CH3NHCCH* → CH3NCCH* + H* on Al/Co-terminated CoAl(110)
functional: r2SCAN+rVV10//rev-vdW-DF2
remark: not checked against measurements; the slab's lower magnetic state isn't used
reaction energy relative to isolated adsorbed species, without coadsorbate interactions: -0.13 eV

Si–O bond cleavage in the silicon oxynitride cluster model Si(OSiH3)2(NH2)-OSiH3 by HF together with H3O⁺ in aqueous solution, associative mechanism, 3 additional explicit waters, preformed etchant complex at 1 mol/L
functional: ωB97M-V/SMD//B3LYP-D4
remark: this method missed its lab check; the change with temperature is unreliable; probably overstates the barrier, as another protonated group would leave first
free energy of activation ΔG_act (80 °C, max. rise from reactants or any prior minimum): 39.0 kJ/mol
log10(k_Eyring/s⁻¹) per bond at 80 °C with 1 mol/L pre-associated etchant: 7.1